Calculated properties

[r2SCAN-D4//ωB97X-D3(BJ)] the gas-phase dissociative ionization e⁻ + Ru(C2Me2)(CO)3 → Ru(C2Me2)(CO)2⁺ (rearranged) + CO + 2 e⁻, C2Me2: 2-butyne (remark: not checked against measurements): reaction threshold energy from thermochemistry at 0 K = 9.08 eV
[r2SCAN+rVV10] amorphous organosilicate dielectric (SiCOH) averaging 0.33 methyl groups per silicon atom (simulated as Si30C10O55H30), one He atom, at one cell's bottleneck, in a ring of 13 Si and 13 O atoms, centred 1.6 Å from the nearest atom of the undisturbed glass, closest contact He to H 2.15 Å, at the transition state (remark: the glass is a bond-switching model): QTAIM charge of He = -0.02 e, max. atomic displ. (host atoms) = 0.63 Å, energy cost of deforming the glass = 0.07 eV
[ωB97M-V//ωB97X-D3(BJ)] gaseous Nb(vinyl)F3, name: trifluoro(vinyl)niobium (remark: not checked against measurements; a ground state's spin is unsure): adiabatic electron affinity EA_ad = 1.21 eV
[optB88-vdW//rev-vdW-DF2] reaction Mo(C6H6)2* → Mo(cyclo[CCHCHCHCHCH])(C6H6)* + H* on Mo(110) precovered with 4.6 O per nm², 1.75 nm² cell (remark: the same calculation in rev-vdW-DF2 missed its lab check on clean surfaces' barriers): activation energy (Ea) relative to the adsorbed reactant state = 0.76 eV, transition-state energy relative to that on the clean surface, both referenced to the gas phase = 0.20 eV
[a collision-limit estimate on r2SCAN-D4//PBE0-D3(BJ)] gas-phase reaction ZnCl(hfac) → ZnCl + hfac, hfac: hexafluoroacetylacetonato (remark: not checked against measurements): log10 of the upper limit to the high-pressure-limit rate constant (s⁻¹) at 200 °C = -25.2, log10 of the upper limit to the high-pressure-limit rate constant (s⁻¹) at 300 °C = -17.3, log10 of the upper limit to the high-pressure-limit rate constant (s⁻¹) at 400 °C = -11.8
[HISS] zinc-blende GeSi, C in an interstitial position, an ordered alloy, net spin 0 μB at charge 0 and 1 μB at charge -1 (remark: such values missed their lab check): reorganization energy in charge state 0, from the optimized geometry of charge state -1 = 0.15 eV, Huang–Rhys factor on the q = 0 potential energy surface, starting from the q = -1 structure = 8.9, effective vibrational energy ħΩ of the charge 0 state along the 0/-1 configuration coordinate = 17 meV, reorganization energy in charge state -1, from the optimized geometry of charge state 0 = 0.07 eV, Huang–Rhys factor on the q = -1 potential energy surface, starting from the q = 0 structure = 4.9, effective vibrational energy ħΩ of the charge -1 state along the 0/-1 configuration coordinate = 13 meV
[DD-PBE0 on HSE06 geometries] diamond cubic Si (Fd-3m, No. 227), substitutional Cu impurity, charge +1, spin 1, about C3v symmetry, nucleus: Si with 3 Si at 2.34 to 2.38 Å and 1 Cu at 2.35 Å, 2.35 Å from the atom with the most spin, mean of 3 alike (remark: the ground state is unsure): N↑ − N↓ in the atom's Voronoi cell = 0.217 electrons
[r2SCAN+rVV10] Ti-doped antipolar orthorhombic Pbca Hf0.5Zr0.5O2 with 6.25% of the cation sites occupied by Ti, clamped to the polar phase's (111) plane at +3% biaxial strain, in its own lowest orientation, one quasi-random Hf15Zr15Ti2O64 cell: V/N_cation = 34.19 Å³, in-plane film stress, averaged over the two in-plane directions (tensile > 0) = 11.4 GPa
[DD-PBE0 on HSE06 geometries] HfO4Zr (Pc, No. 7), Al–vacancy defect pair (Al_Hf–Vac_O), polar orthorhombic phase, Hf and Zr in alternate (001) planes, charge +2, spin 1/2, on the O site with 2 Hf and 2 Zr at a mean 2.19 Å, about C1 symmetry, nucleus: Zr with 6 O at 2.01 to 2.23 Å, 3.22 Å from the atom with the most spin (remark: the isotropic part lacks core polarization): ⁹¹Zr dipolar hyperfine term T (A∥ = a_iso + 2T) = 0.20 MHz
[transition-state theory on HSE06-D3(BJ)//r2SCAN+rVV10] amorphous HfO2 with 6.7 OH per nm², reaction O-H* + Hf(OtBu)4 → O-Hf(OtBu)3* + tBuOH (Hf(OtBu)4 = tetrakis(tert-butoxo)hafnium), 2.39 nm² cell, gas at 10 Pa (remark: r2SCAN+rVV10 missed its lab check on sticking probabilities; includes a surface proton's move; one patch of a glass that a learned potential made): log10(r_net / s⁻¹) per site at 150 °C, competing reactions neglected = 4.1, log10(r_net / s⁻¹) per site at 250 °C, competing reactions neglected = 4.0, log10(r_net / s⁻¹) per site at 350 °C, competing reactions neglected = 4.0, log10(r_net / s⁻¹) per site at 450 °C, competing reactions neglected = 4.0
[HSE06] corundum (Al2O3), Li substituting for Al, in its lowest form at each charge (remark: not checked against measurements): relaxation volume at charge -1, Fermi level at the top of the valence band = 4.0 Å³, relaxation volume (charge state -1, electron reservoir at the CBM) = -4.2 Å³
[LAK + Landauer transport] Σ3 (111)[1-10] symmetric tilt grain boundary of CsCl-structured NiAl with substitutional Cl on Al sites, 1.76 solute atoms per nm² (remark: the same calculation in r2SCAN missed its lab check on pure metals' clean boundaries; may not be converged): ΔRA relative to the clean boundary = 0.458 fΩ m², resistance-area product = 1.18 fΩ m², electron reflection coefficient R (mean) = 55.9 %, area-normalised Landauer conductance, G/A = 0.4754 ×10¹⁵ S/m²
[optB88-vdW//rev-vdW-DF2] decomposition of surface-bound CH2CCHCCH to surface-bound CH2CCH and CHC on aluminum-terminated RuAl(100) (remark: the same calculation in rev-vdW-DF2 missed its lab check): activation energy (Ea) relative to the adsorbed reactant state = 1.18 eV, ETS relative to the gas-phase reactant = -1.72 eV
[HSE06 on r2SCAN geometries] amorphous In-Ga-Zn-O (In:Ga:Zn = 5:1:6), O atom (bonded to 1 Ga and 3 Zn; 3.74 Å from the defect) at interstitial H (charge -1; as a hydroxyl; nearest metals Zn at 2.4 Å, Zn at 2.5 Å, In at 2.5 Å, Zn at 2.5 Å and In at 2.9 Å) (remark: such values missed their lab check; a learned potential made the glass; metals trap two of the electrons, and in HSE06 such forms are almost never as stable as charge +1; includes a lasting rearrangement of the glass): C_Q (e²qQ/h) of ¹⁷O = -3.16 MHz
[PBE0-D3(BJ)//ωB97X-D3(BJ)] gaseous SiHEt, name: ethylhydridosilicon (remark: this method's mean absolute error is over its lab check's limit): adiabatic electron affinity EA_ad = 0.88 eV
[LDA] ZrO2:(Y,Nb) in the polar Pca2₁ phase, on 6.25% and 6.25% of cation sites respectively, (001) film at 0% biaxial strain, one quasi-random Zr28Y2Nb2O64 cell, uniform polarization reversal through the tetragonal structure (remark: the same calculation in r2SCAN+rVV10 missed its lab check; real films switch at far lower fields): Ec,int from the path's maximum slope, forward direction = 8.8 MV/cm, intrinsic coercive field from the maximum slope of the switching path, backward = 9.1 MV/cm
[r2SCAN] polar orthorhombic HfO2 doped with 25% Zr (cation-site basis), dopant-ordered by filling adjacent cation planes perpendicular to the Pca2_1 c axis in turn, stress-free, Hf24Zr8O64 cell: mean static relative permittivity at constant strain = 22.6, static k value along the long a-axis at fixed strain = 19.9, b-axis static k value at fixed strain = 24.8, static dielectric tensor component ε33 at fixed strain, with 3 along the polar axis c = 23.1
[r2SCAN+rVV10] amorphous SiO2 dried to 1.4 free OH per nm², with strained Si atoms exposed, butanethiol adsorbed, 1.45 nm² cell (remark: one patch of a glass that a learned potential made; the slab has a lower form): shortest S–Si distance between the molecule and the surface (S in the molecule, Si in the surface) = 2.32 Å, net QTAIM (Bader) charge of the adsorbed species = 0.10 e
[harmonic transition-state theory on optB88-vdW//rev-vdW-DF2] decomposition of surface-bound CCO to surface-bound C2 and oxygen adatom on Pt(111) (remark: the same calculation in rev-vdW-DF2 missed its lab check on barriers): log₁₀ of the forward rate constant kf (s⁻¹) at 200 °C = -29.0, log₁₀ of the forward rate constant kf (s⁻¹) at 300 °C = -21.8, log₁₀ of the forward rate constant kf (s⁻¹) at 400 °C = -16.8, log10(k_rev/s⁻¹) at 300 °C, per site at unit coverages = 0.1
[PBEsol] ZrO2, tetragonal, S.G. P42/nmc, cation sites 6.25% Si and 6.25% Sn, stress-free, one quasi-random Zr28Si2Sn2O64 cell (remark: not checked against measurements; the tetragonal cell is distorted, and is tetragonal only on average; the cell is held, and may deform if free): mean high-frequency relative permittivity = 5.37
[HSE06] GaInO4Zn (P2/m, No. 10), Si–vacancy defect pair (Si_Ga–Vac_Zn), Ga and Zn ordered in rows, charge 0, spin 1/2, about C1 symmetry, nucleus: O with 1 Ga at 1.89 Å and 1 Zn at 1.99 Å, with the most spin (remark: this charge is never the stable one): l = 1 component of the spin population in the atom's PAW sphere = 0.688 electrons
[optB88-vdW//rev-vdW-DF2] bond-breaking step that turns adsorbed SiHI into adsorbed SiI plus hydrogen adatom on Ni/Si-terminated NiSi(111) (remark: not checked against measurements): ΔEr (each adsorbed species calculated separately) = -0.74 eV
[LC-ωPBE-D3(BJ)/SMD//B3LYP-D4] the aqueous oxidation of the Si-Ge bond of Si(SiH3)2(OH)-GeH3 (a cluster model of SiGe) by HO2⁻, 3 further explicit waters, etchant at 1 mol/L, multistep oxidation (remark: this method missed its lab check; the change with temperature is unreliable; ωB97M-V's barriers for Ge and SiGe are far above those from measured etch rates): decadic logarithm of the Eyring–Polanyi rate per bond in s⁻¹ at 80 °C with etchant at 1 mol dm⁻³ = 4.7
[rev-vdW-DF2] the reaction IrCp(CO)2* → IrCp(CO)* + CO* on Ir(211) (remark: this method puts whole depositions too far uphill; a pose with a barely broken bond is lower): ΔEr (each adsorbed species calculated separately) = -0.73 eV